First-principles data

We ran DFT-PBEsol on tetragonal ZnIn2Se4 [I-4] and found that its total energy with respect to the Aem2 structure is -10.19 meV per atom.